Computed values

In2Ag3Sr (P63/mmc) was studied in DFT-r2SCAN, where its V/N equals 24.0 Å³/atom.
Within DFT-r2SCAN, Sc4Ni2CuAg (R-3m) is found to have an electronic density of states at the Fermi level N(EF) of 0.72 per eV per atom.
C9H14O4S (P-1) was studied in r2SCAN+rVV10, where its 11 component of the elastic stiffness tensor in Voigt notation equals 22.1 GPa, its 12 component of the elastic stiffness tensor in Voigt notation equals 6.3 GPa, its 13 component of the elastic stiffness tensor in Voigt notation equals 11.0 GPa, its 22 component of the elastic stiffness tensor in Voigt notation equals 19.4 GPa, its 23 component of the elastic stiffness tensor in Voigt notation equals 12.9 GPa and its 33 component of the elastic stiffness tensor in Voigt notation equals 21.9 GPa.
AuBa2At (R-3m) was studied in r2SCAN+rVV10, where its total solar absorptance of an opaque surface equals 60 %, its daylight transmission at 10 nm thickness equals 65 %, its hyperbolic window width equals 0.22 eV and its interband ε2 averaged over 800–2500 nm equals 15.
Within DFT-r2SCAN, SnTaP3O12 (R3c) is found to have an electric field gradient (EFG) Vzz at phosphorus nuclei of -2.05 ×10²¹ V/m² and an asymmetry parameter of the electric field gradient at P of 0.22.
Within DFT-r2SCAN, Ni6SbTe2 (I4mm) is found to have an imaginary part of the dielectric constant due to interband transitions at 0.5 eV of 83, an imaginary part of the dielectric constant due to interband transitions at 0.75 eV of 62, an imaginary part of the dielectric constant due to interband transitions at 1 eV of 34, an imaginary part of the dielectric constant due to interband transitions at 1.25 eV of 30, an imaginary part of the dielectric constant due to interband transitions at 1.5 eV of 21 and an imaginary part of the dielectric constant due to interband transitions at 2 eV of 12.
CaIrO3-type MgNaF3 was studied in DFT-r2SCAN, where its me*[100] equals 0.54 m_e, its electron effective mass along the b axis equals 0.55 m_e and its me*[001] equals 0.56 m_e.
GaZnCuMg3Y3 (P-6) was studied in DFT-r2SCAN, where its Drude plasma frequency equals 3.15 eV, its Fermi-surface rms average of vF equals 3.58 ×10⁵ m/s, its resistivity–mean free path product (ρλ) equals 18.5 ×10⁻¹⁶ Ω m², its lowest plasma frequency ωp equals 2.60 eV, its highest plasma frequency ωp in any direction equals 4.03 eV and its product of resistivity and electron mean free path along the most favourable axis equals 11.4 ×10⁻¹⁶ Ω m².
Zn2Tl2KF7 (I4/mmm) was studied in DFT-r2SCAN, where its V/N equals 15.3 Å³/atom.
Within DFT-HSE06, IrAg2NaCl6 (R-3) is found to have a theoretical E_gap of 3.49 eV.
Hf2AsTe2 (R-3m) was studied in r2SCAN+rVV10, where its average volume of hafnium atoms by Bader partitioning equals 14.4 Å3, its average volume of arsenic atoms by Bader partitioning equals 25.8 Å3 and its average volume of tellurium atoms by Bader partitioning equals 37.1 Å3.
Within DFT-r2SCAN, InV6Si (Pm-3) is found to have a real permittivity ε′ at 633 nm of -0.02 and an imaginary part of the dielectric function at 633 nm of 28.
PbI2O6 (Pbcn) was studied in r2SCAN+rVV10, where its energy above the ground-state hull equals 0.0 meV atom⁻¹, its cohesive energy Ec equals 3.23 eV per atom, its theoretical density equals 6.68 g cm⁻³ and its E_form (SOC) equals -0.615 eV per atom. When PbI2O6 (Pbcn) is measured, the density is 6.5 g/cm³ (orthorhombic, 298 K). When PbI2O6 (phase not stated) is measured, the formation enthalpy is -118.4 kcal/mol (298 K).
Within r2SCAN+rVV10, C4H16In2N2S7Sb2 (C2/c) is found to have a bulk/shear modulus ratio of 1.77, a longitudinal wave speed cL of 3.18 km s⁻¹, a shear wave velocity of 1.80 km s⁻¹, an average sound speed v_avg of 2.01 km s⁻¹, a Debye temperature TD of 246 K and a minimum lattice thermal conductivity of 0.64 W/m-K.
Within DFT-r2SCAN, Sr2Zn3P2O14Te2 (P21/c) is found to have a bulk/shear modulus ratio of 2.03, a longitudinal wave speed cL of 4.94 km s⁻¹, a shear wave velocity of 2.69 km s⁻¹, an average sound speed v_avg of 3.00 km s⁻¹, a Debye temperature TD of 374 K and a minimum lattice thermal conductivity of 1.0 W/m-K.
Within DFT-r2SCAN, Mn12V2P7 (P-6) is found to have a net spin moment of 0.23 μ_B/atom.
AgCuRb4P2 (C2/m) was studied in r2SCAN+rVV10, where its theoretical smallest direct band-gap energy Eg,dir equals 1.32 eV.
Within DFT-r2SCAN, AlGaY (Pnma) is found to have a nearest-neighbour bond length d(Ga–Al) of 2.58 Å and a nearest-neighbour bond length d(Y–Ga) of 3.04 Å.
Within DFT-r2SCAN, TiCr3Na3Se8 (R-3m) is found to have a nearest-neighbour bond length d(Cr–Se) of 2.55 Å, a nearest-neighbour bond length d(Ti–Se) of 2.58 Å and a nearest-neighbour bond length d(Na–Se) of 2.96 Å.
Within r2SCAN+rVV10, Au2NaRb3Sb2 (Pm) is found to have an average volume of rubidium atoms by Bader partitioning of 29.4 Å3, an average volume of sodium atoms by Bader partitioning of 13.0 Å3, an average volume of gold atoms by Bader partitioning of 35.0 Å3 and an average volume of antimony atoms by Bader partitioning of 49.7 Å3.
Within DFT-r2SCAN, BaCu2In (P63/mmc) is found to have an electric field gradient (EFG) Vzz at barium nuclei of -12.2 ×10²¹ V/m², an asymmetry parameter of the electric field gradient at Ba of 0.00, a magnitude of the Ba quadrupole coupling constant of 69.8 MHz, a maximum barium nuclear quadrupole resonance (NQR) frequency of 34.9 MHz, an electric field gradient (EFG) Vzz at copper nuclei of 6.12 ×10²¹ V/m² and an asymmetry parameter of the electric field gradient at Cu of 0.00.
Within r2SCAN+rVV10 shifted to the HSE06 gap, NbP2S6 (P1) is found to have a long-wavelength refractive index of 2.79, a high-frequency dielectric constant of 7.78, a refractive index n (λ = 589 nm) of 2.87, a long-wavelength birefringence of 0.344, a birefringence (λ = 589 nm) of 0.415 and a lowest photon energy with direct absorption coefficient α_dir ≥ 1 μm⁻¹ of 1.34 eV.
Al5CuSe8 (F-43m) was studied in DFT-r2SCAN, where its energy above the ground-state hull equals 30 meV atom⁻¹, its cohesive energy Ec equals 3.91 eV per atom and its theoretical density equals 4.70 g cm⁻³.
Rb3CuSi4 (Pmmn) was studied in DFT-HSE06, where its theoretical E_gap equals 1.62 eV.